At the r2SCAN+rVV10 level, B34O9S28 (space group P1) shows a volumetric mass density of 2.40 g cm⁻³, a formation energy with respect to competing phases of 23 meV per atom and an energy of cohesion of 5.50 eV per atom.
At the r²SCAN level, K3Ni3GeTa3O17 (space group P3m1) shows a volumetric mass density of 6.63 g cm⁻³, a formation energy with respect to competing phases of 69 meV per atom and an energy of cohesion of 5.50 eV per atom.
According to r2SCAN+rVV10, LaBi2ScO6 (space group P21) has a volumetric mass density of 7.87 g cm⁻³, a formation energy with respect to competing phases of 37 meV per atom and an energy of cohesion of 5.65 eV per atom.
At the r²SCAN level, PbGeO4 (space group P2/c) shows a volumetric mass density of 8.42 g cm⁻³, a formation energy with respect to competing phases of 45 meV per atom and an energy of cohesion of 4.37 eV per atom.
According to r2SCAN+rVV10, Mg2CdBi2 (space group P21/m) has a volumetric mass density of 6.93 g cm⁻³, a formation energy with respect to competing phases of 18 meV per atom, an energy of cohesion of 2.20 eV per atom and a DOS(EF) of 0.08 per eV per atom.
According to r²SCAN, V2GaSn (space group I4/mcm) has a volumetric mass density of 6.98 g cm⁻³, a formation energy with respect to competing phases of 168 meV per atom, an energy of cohesion of 3.91 eV per atom and a DOS(EF) of 0.12 per eV per atom.
According to r²SCAN, TiGe3 (space group I4/mmm) has a volumetric mass density of 6.52 g cm⁻³, a formation energy with respect to competing phases of 368 meV per atom, an energy of cohesion of 4.04 eV per atom and a DOS(EF) of 0.59 per eV per atom.
At the r²SCAN level, Ca2PdGa7 (space group P-4m2) shows a volumetric mass density of 5.80 g cm⁻³, a formation energy with respect to competing phases of 18 meV per atom, an energy of cohesion of 3.33 eV per atom and a DOS(EF) of 0.29 per eV per atom.
At the r²SCAN level, ScHf3N5 (space group Cmcm) shows a volumetric mass density of 10.17 g cm⁻³ and an energy of cohesion of 7.15 eV per atom.
At the r2SCANh level, PrY2H6 (space group Immm) shows a volumetric mass density of 4.78 g cm⁻³ and a formation energy with respect to competing phases of 10 meV per atom.
At the r²SCAN level, Fe3GaIr2O9 (space group P63/mcm) shows a volumetric mass density of 7.87 g cm⁻³, a formation energy with respect to competing phases of 134 meV per atom and an energy of cohesion of 5.12 eV per atom.
At the r²SCAN level, CoNi4GaTe2 (space group R-3m) shows a volumetric mass density of 8.45 g cm⁻³, an energy of cohesion of 3.99 eV per atom and a DOS(EF) of 0.50 per eV per atom.